HSE run on LuAlO3 (Pnma) finished: BTE-calculated κ_latt in the direction of easiest heat flow at 300 K (DFT-HSE06) = 11.06 W m-1 K-1
HSE run on Cu2VO3(AsO4) (Cc), temperature: 300 (remark: without scattering by spins) finished: BTE-calculated κ_latt in the direction of easiest heat flow at 300 K (DFT-HSE06) = 2.52 W m-1 K-1, average isotopically pure lattice thermal conductivity at 300 K (BTE, HSE06) = 1.89 W m-1 K-1, a-axis lattice thermal conductivity at 300 K (BTE, HSE06) = 1.43 W m-1 K-1, κ_lat along the b axis at 300 K from the phonon Boltzmann equation in HSE06 = 1.98 W m-1 K-1, c-axis κ_l at T = 300 K obtained by solving the BTE at the HSE06 level = 1.73 W m-1 K-1
HSE run on LuInO3 (Ibca), temperature: 300 finished: BTE-calculated κ_latt in the direction of easiest heat flow at 300 K (DFT-HSE06) = 10.10 W m-1 K-1, average isotopically pure lattice thermal conductivity at 300 K (BTE, HSE06) = 9.50 W m-1 K-1, proportion of heat-carrying phonon scattering due to 4-phonon interactions at 300 K (Peierls-Boltzmann equation, HSE06 hybrid functional) = 2.9 %, phonon mean free path at 50% cumulative lattice thermal conductivity at 300 K (BTE, HSE06) = 110.7 nm, a-axis lattice thermal conductivity at 300 K (BTE, HSE06) = 10.10 W m-1 K-1, κ_lat along the b axis at 300 K from the phonon Boltzmann equation in HSE06 = 9.55 W m-1 K-1
HSE run on Sr2Ga2GeO7 (P21), temperature: 300 finished: BTE-calculated κ_latt in the direction of easiest heat flow at 300 K (DFT-HSE06) = 2.23 W m-1 K-1, average isotopically pure lattice thermal conductivity at 300 K (BTE, HSE06) = 2.02 W m-1 K-1, proportion of heat-carrying phonon scattering due to 4-phonon interactions at 300 K (Peierls-Boltzmann equation, HSE06 hybrid functional) = 14.0 %, phonon mean free path at 50% cumulative lattice thermal conductivity at 300 K (BTE, HSE06) = 33.4 nm, a-axis lattice thermal conductivity at 300 K (BTE, HSE06) = 1.78 W m-1 K-1, κ_lat along the b axis at 300 K from the phonon Boltzmann equation in HSE06 = 2.23 W m-1 K-1
HSE run on maximum microcline (KAlSi3O8) finished: BTE-calculated κ_latt in the direction of easiest heat flow at 300 K (DFT-HSE06) = 2.75 W m-1 K-1
HSE run on ZnTiNb2O8 (P2) finished: BTE-calculated κ_latt in the direction of easiest heat flow at 300 K (DFT-HSE06) = 4.41 W m-1 K-1
HSE run on Li2CeAs2 (P-3m1), temperature: 300 finished: BTE-calculated κ_latt in the direction of easiest heat flow at 300 K (DFT-HSE06) = 14.45 W m-1 K-1, average isotopically pure lattice thermal conductivity at 300 K (BTE, HSE06) = 12.11 W m-1 K-1, proportion of heat-carrying phonon scattering due to 4-phonon interactions at 300 K (Peierls-Boltzmann equation, HSE06 hybrid functional) = 10.3 %, phonon mean free path at 50% cumulative lattice thermal conductivity at 300 K (BTE, HSE06) = 58.2 nm, a-axis lattice thermal conductivity at 300 K (BTE, HSE06) = 14.45 W m-1 K-1, κ_lat along the b axis at 300 K from the phonon Boltzmann equation in HSE06 = 14.45 W m-1 K-1
HSE run on cuprite (Cu2O), temperature: 300 finished: BTE-calculated κ_latt in the direction of easiest heat flow at 300 K (DFT-HSE06) = 8.02 W m-1 K-1, average isotopically pure lattice thermal conductivity at 300 K (BTE, HSE06) = 8.15 W m-1 K-1, proportion of heat-carrying phonon scattering due to 4-phonon interactions at 300 K (Peierls-Boltzmann equation, HSE06 hybrid functional) = 22.8 %, phonon mean free path at 50% cumulative lattice thermal conductivity at 300 K (BTE, HSE06) = 12.8 nm, a-axis lattice thermal conductivity at 300 K (BTE, HSE06) = 8.02 W m-1 K-1, κ_lat along the b axis at 300 K from the phonon Boltzmann equation in HSE06 = 8.02 W m-1 K-1; vs experimental value: thermal conductivity = 5.58 W/(m K) (cuprite, 299 K)
HSE run on Sr6CdZr(BO3)6 (R-3), temperature: 300 finished: BTE-calculated κ_latt in the direction of easiest heat flow at 300 K (DFT-HSE06) = 1.19 W m-1 K-1, average isotopically pure lattice thermal conductivity at 300 K (BTE, HSE06) = 1.06 W m-1 K-1, proportion of heat-carrying phonon scattering due to 4-phonon interactions at 300 K (Peierls-Boltzmann equation, HSE06 hybrid functional) = 24.1 %, phonon mean free path at 50% cumulative lattice thermal conductivity at 300 K (BTE, HSE06) = 6.3 nm, a-axis lattice thermal conductivity at 300 K (BTE, HSE06) = 0.98 W m-1 K-1, κ_lat along the b axis at 300 K from the phonon Boltzmann equation in HSE06 = 0.98 W m-1 K-1
HSE run on La2Sn2O7 (Fd-3m), temperature: 300 finished: BTE-calculated κ_latt in the direction of easiest heat flow at 300 K (DFT-HSE06) = 6.53 W m-1 K-1, average isotopically pure lattice thermal conductivity at 300 K (BTE, HSE06) = 6.57 W m-1 K-1, proportion of heat-carrying phonon scattering due to 4-phonon interactions at 300 K (Peierls-Boltzmann equation, HSE06 hybrid functional) = 6.0 %, phonon mean free path at 50% cumulative lattice thermal conductivity at 300 K (BTE, HSE06) = 114.2 nm, a-axis lattice thermal conductivity at 300 K (BTE, HSE06) = 6.53 W m-1 K-1, κ_lat along the b axis at 300 K from the phonon Boltzmann equation in HSE06 = 6.53 W m-1 K-1
HSE run on SrZn2N2 (P-3m1) finished: BTE-calculated κ_latt in the direction of easiest heat flow at 300 K (DFT-HSE06) = 9.24 W m-1 K-1
HSE run on antifluorite Mg2Ge finished: BTE-calculated κ_latt in the direction of easiest heat flow at 300 K (DFT-HSE06) = 9.49 W m-1 K-1
HSE run on YAlGeO5 (Pbam), temperature: 300 finished: BTE-calculated κ_latt in the direction of easiest heat flow at 300 K (DFT-HSE06) = 11.40 W m-1 K-1, average isotopically pure lattice thermal conductivity at 300 K (BTE, HSE06) = 10.19 W m-1 K-1, proportion of heat-carrying phonon scattering due to 4-phonon interactions at 300 K (Peierls-Boltzmann equation, HSE06 hybrid functional) = 2.7 %, phonon mean free path at 50% cumulative lattice thermal conductivity at 300 K (BTE, HSE06) = 59.9 nm, a-axis lattice thermal conductivity at 300 K (BTE, HSE06) = 8.38 W m-1 K-1, κ_lat along the b axis at 300 K from the phonon Boltzmann equation in HSE06 = 10.50 W m-1 K-1
HSE run on CdGaSbTe (R3m), temperature: 300 finished: BTE-calculated κ_latt in the direction of easiest heat flow at 300 K (DFT-HSE06) = 8.65 W m-1 K-1, average isotopically pure lattice thermal conductivity at 300 K (BTE, HSE06) = 8.25 W m-1 K-1, proportion of heat-carrying phonon scattering due to 4-phonon interactions at 300 K (Peierls-Boltzmann equation, HSE06 hybrid functional) = 18.3 %, phonon mean free path at 50% cumulative lattice thermal conductivity at 300 K (BTE, HSE06) = 65.9 nm, a-axis lattice thermal conductivity at 300 K (BTE, HSE06) = 8.65 W m-1 K-1, κ_lat along the b axis at 300 K from the phonon Boltzmann equation in HSE06 = 8.65 W m-1 K-1
HSE run on jacobsite (MnFe2O4), temperature: 300 (remark: without scattering by spins) finished: BTE-calculated κ_latt in the direction of easiest heat flow at 300 K (DFT-HSE06) = 14.86 W m-1 K-1, average isotopically pure lattice thermal conductivity at 300 K (BTE, HSE06) = 14.88 W m-1 K-1, a-axis lattice thermal conductivity at 300 K (BTE, HSE06) = 14.86 W m-1 K-1, κ_lat along the b axis at 300 K from the phonon Boltzmann equation in HSE06 = 14.86 W m-1 K-1, c-axis κ_l at T = 300 K obtained by solving the BTE at the HSE06 level = 14.86 W m-1 K-1
HSE run on wurtzite BP finished: BTE-calculated κ_latt in the direction of easiest heat flow at 300 K (DFT-HSE06) = 504.44 W m-1 K-1, κ_L enhancement of the isotopically pure crystal over natural abundance at 300 K in HSE06 = 10.0 %